With transition-state theory on ωB97M-V//r2SCAN+rVV10 with a CCSD(T) cluster correction, we obtain for the etch step (*Si)2(*SiH)SiH + H2(g) → (*Si)2SiH2 + *SiH2 (H2 breaking the Si-Si dimer bond) on silicon (100)-(2×1) with a single hydrogen on each dimer atom (1.18 nm² cell) (remark: r2SCAN+rVV10 missed its lab check on barriers) a log10 of the rate of crossing the barrier in s⁻¹ (from the gas at 1 Torr, per free site, 25 °C) of -41.8, a log10 of the rate of crossing the barrier in s⁻¹ (from the gas at 1 Torr, per free site, 250 °C) of -21.8 and a log10 of the rate of crossing the barrier in s⁻¹ (from the gas at 1 Torr, per free site, 600 °C) of -11.2.
With transition-state theory on r2SCAN+rVV10, we obtain for the etch step (*O)2Si(OH)2 + HF(g) → (*O)SiF(OH)2 + *OH (HF breaking the Si-O back bond; once the site has reacted with 1 H2O) on α-cristobalite SiO2(101) with 4.9 single silanols per nm² (1.63 nm² cell) (remark: this method missed its lab check on barriers) a log10 of the rate of crossing the barrier in s⁻¹ (from the gas at 1 Torr, per free site, 250 °C) of -5.2, a log10 of the rate of crossing the barrier in s⁻¹ (from the gas at 1 Torr, per free site, 600 °C) of -2.5, a log10 of the rate constant of crossing the barrier in s⁻¹ (from the adsorbed state, 25 °C) of -10.7, a log10 of the rate constant of crossing the barrier in s⁻¹ (from the adsorbed state, 250 °C) of -1.1 and a log10 of the rate constant of crossing the barrier in s⁻¹ (from the adsorbed state, 600 °C) of 4.0.